DFT results

When the reaction [CHO2]* + Ru(EtCp)2 → EtCp* + [CHO2]Ru(EtCp) (Ru(EtCp)2 = bis(ethylcyclopentadienyl)ruthenium) at a full inhibitor layer of HCOOH (bound by HCOOH + OH* → CHO2* + H2O; 4.1 per nm²) on amorphous SiO2 with 4.1 OH/nm² (1.45 nm² surface unit cell, gas-phase pressure of 10 Pa) is calculated with transition-state theory on HSE06-D3(BJ)//r2SCAN+rVV10 (remark: not checked against measurements; from a constrained structure, not a true saddle; one patch of a glass that a learned potential made; the slab has a lower form; with estimated vibrations), the log10(net TOF / s⁻¹) at 150 °C, without competing reactions is -38.2, the log10(net TOF / s⁻¹) at 250 °C, without competing reactions is -31.5 and the log10(net TOF / s⁻¹) at 350 °C, without competing reactions is -27.0.
When the reaction [C2H3O2]* + HfCpCl3 → Cl* + [C2H3O2]Hf(C5H5)Cl2 (HfCpCl3 = trichloro(cyclopentadienyl)hafnium) at a full inhibitor layer of acetic acid (bound by AcOH + NH2* → C2H3O2* + NH3; 4.3 per nm²) on amorphous Si3N4 with 4.3 NH2 and 4.3 NH per 100 Å² of surface (1.16 nm² surface unit cell, gas-phase pressure of 10 Pa) is calculated with transition-state theory on HSE06-D3(BJ)//r2SCAN+rVV10 (remark: not checked against measurements; from a constrained structure, not a true saddle; its edge-sharing tetrahedra may be unusually reactive; one patch of a glass that a learned potential made; the slab has a lower form; the true top may be higher; with estimated vibrations), the log10(net TOF / s⁻¹) at 150 °C, without competing reactions is -8.3, the log10(net TOF / s⁻¹) at 250 °C, without competing reactions is -7.5 and the log10(net TOF / s⁻¹) at 350 °C, without competing reactions is -6.9.
We ran transition-state theory on optB88-vdW//r2SCAN+rVV10 on the reaction [C6H13S]* + Hf(NMe2)4 → NMe2* + [C6H13S]Hf(NMe2)3 (Hf(NMe2)4 = tetrakis(dimethylamido)hafnium) at a full inhibitor layer of hexanethiol (bound by HexSH → C6H13S* + ½ H2; 5.7 per nm²), less one molecule per cell, on bare Ru(0001) surface (1.57 nm² surface unit cell, gas-phase pressure of 10 Pa) (remark: not checked against measurements; from a constrained structure, not a true saddle; the final products' energy is unknown; with estimated vibrations) and found that its log10(net TOF / s⁻¹) at 150 °C, without competing reactions is -55.7, its log10(net TOF / s⁻¹) at 250 °C, without competing reactions is -46.4 and its log10(net TOF / s⁻¹) at 350 °C, without competing reactions is -40.0.
When the reaction [S]* + HfCp2Cl2 → Cl* + [S]Hf(C5H5)2Cl* (HfCp2Cl2 = dichlorobis(cyclopentadienyl)hafnium) at a full inhibitor layer of butanethiol (bound by BuSH → C4H9* + S* + ½ H2; 2.7 per nm²) on bare W(110) surface (1.48 nm² surface unit cell, gas-phase pressure of 10 Pa) is calculated with transition-state theory on r2SCAN+rVV10 (remark: not checked against measurements; from a constrained structure, not a true saddle; the product can fall back, so it assumes a further step that takes 1 s; the separated products may be too high; with estimated vibrations), the log10(net TOF / s⁻¹) at 150 °C, without competing reactions is -17.5, the log10(net TOF / s⁻¹) at 250 °C, without competing reactions is -17.1 and the log10(net TOF / s⁻¹) at 350 °C, without competing reactions is -16.7.
We ran transition-state theory on r2SCAN+rVV10 on the reaction Hf(NMe2)4 → HfC8H24N4(H)* (in which the surface's O-H bond parts, with what it took from the surface in brackets; Hf(NMe2)4 = tetrakis(dimethylamido)hafnium) at a full inhibitor layer of 3-hexyne (bound by hexyne + H* → C6H11*; 2.5 per nm²) on amorphous HfO2 with 6.7 OH/nm² (1.19 nm² surface unit cell, gas-phase pressure of 10 Pa) (remark: not checked against measurements; a product has no bond to the surface, and might desorb; one patch of a glass that a learned potential made; the product can fall back, so it assumes a further step that takes 1 s; with estimated vibrations) and found that its log10(net TOF / s⁻¹) at 150 °C, without competing reactions is -18.1, its log10(net TOF / s⁻¹) at 250 °C, without competing reactions is -18.6 and its log10(net TOF / s⁻¹) at 350 °C, without competing reactions is -18.9.
When the reaction Zr(NMe2)4 → Zr(NMe2)3* + NMe2* (Zr(NMe2)4 = tetrakis(dimethylamido)zirconium) at a full inhibitor layer of acetic acid (bound by AcOH → C2H3O2* + ½ H2; 6.7 per nm²), less one molecule per cell, on bare Cu(111) surface (1.48 nm² surface unit cell, gas-phase pressure of 10 Pa) is calculated with transition-state theory on rev-vdW-DF2//r2SCAN+rVV10 (remark: not checked against measurements; a higher saddle may lie on the way; the inhibitors move aside, over an unknown barrier; the product can fall back, so it assumes a further step that takes 1 s; the top may be a constrained point on the way into the layer; with estimated vibrations), the log10(net TOF / s⁻¹) at 150 °C, without competing reactions is -7.6, the log10(net TOF / s⁻¹) at 250 °C, without competing reactions is -9.5 and the log10(net TOF / s⁻¹) at 350 °C, without competing reactions is -10.7.
When the reaction O-H* + Ru(EtCp)2 → O-Ru(EtCp)* + EtCpH (Ru(EtCp)2 = bis(ethylcyclopentadienyl)ruthenium) at a full inhibitor layer of acetylacetone (enol) (bound by Hacac + OH* → C5H7O2* + H2O; 3.6 per nm²) on amorphous Al2O3 with 7.2 OH/nm² (1.11 nm² surface unit cell, gas-phase pressure of 10 Pa) is calculated with transition-state theory on optB88-vdW//r2SCAN+rVV10 (remark: not checked against measurements; crowded by its periodic images; from a constrained structure, not a true saddle; one patch of a glass that a learned potential made; the final products' energy is unknown; the slab has a lower form; with estimated vibrations), the log10(net TOF / s⁻¹) at 150 °C, without competing reactions is -45.3, the log10(net TOF / s⁻¹) at 250 °C, without competing reactions is -37.1 and the log10(net TOF / s⁻¹) at 350 °C, without competing reactions is -31.5.
We ran transition-state theory on r2SCAN+rVV10 on the reaction Mo(MeCp)(CO)2(NO) → O* + C8H7MoNO2* (Mo(MeCp)(CO)2(NO) = dicarbonyl(methylcyclopentadienyl)(nitrosyl)molybdenum) at a full inhibitor layer of bis(dimethylamino)dimethylsilane (bound by SiMe2(NMe2)2 → SiC4H12N* + C2H6N*; 1.1 per nm²) on pristine (100) surface of TiN (1.78 nm² surface unit cell, gas-phase pressure of 10 Pa) (remark: not checked against measurements; from a constrained structure, not a true saddle; its electronic state is in doubt; the rate leaves out the wait in a deeper state, so may be far too fast; the top may be a constrained point on the way into the layer; with estimated vibrations) and found that its log10(net TOF / s⁻¹) at 150 °C, without competing reactions is 0.7, its log10(net TOF / s⁻¹) at 250 °C, without competing reactions is 1.1 and its log10(net TOF / s⁻¹) at 350 °C, without competing reactions is 0.5.